DFT results

B6N5P [Cm], +2.4% biaxial strain in the (001) plane, other dimensions held
functional: PBE
mean electron effective mass: 0.47 electron masses

CdSiCS [P3m1], -0.5% uniaxial strain along [0001]
functional: PBEsol
mean electron effective mass: 0.32 electron masses

rhombohedral Pb5SSe2Te2 [R3m]
functional: LAK
remark: doubtful
mean electron effective mass: 0.17 electron masses

cubic germanium(IV) nitride [I-43d], -0.75% (111) biaxial strain
functional: PBEsol
mean electron effective mass: 0.22 electron masses

GaAl5P3As3 [P3m1], +2% biaxial strain in the (0001) plane
functional: PBEsol+D3(BJ)
mean electron effective mass: 0.34 electron masses

hexagonal K6ZnS4 [P63mc]
functional: LDA
mean electron effective mass: 0.33 electron masses

rhombohedral KLiNb2O6 [R3m]
functional: PBE
mean electron effective mass: 1.78 electron masses

half-Heusler ZrCoBi, +4.5% (110) biaxial strain, out-of-plane dimension fixed
functional: r2SCAN
remark: doubtful
mean electron effective mass: 1.68 electron masses